1. Sr₃LaBi₃ (No. 198), temperature: 300: Boltzmann equation in r²SCAN+rVV10 orientation-averaged phonon thermal conductivity at room temperature from r²SCAN Boltzmann transport calculations 1.15 W/(m K), lowest directional κ_L at room temperature (r2SCAN, phonon BTE) 1.15 W/(m K), ratio of largest to smallest principal lattice thermal conductivity at room temperature from the phonon Boltzmann equation at the r²SCAN level 1.00, mean relative spectral width of the phonon modes at room temperature from Boltzmann transport theory at the r²SCAN level 1.50 %, relative coherence contribution to the lattice thermal conductivity at room temperature (BTE, r2SCAN) 17.21 %
2. BaZnSnWO6 (R3m): DFT (r2SCAN) E_form -2.21 eV/atom
3. AgMg₂AlSe₄(102) (No. 121): r²SCAN+rVV10 ionization potential (IP) 5.81 eV
4. Cs₄RbTl₃Ni₈Cr₁₂O₄₈ (No. 146): r²SCAN+U E_form -1.68 eV/atom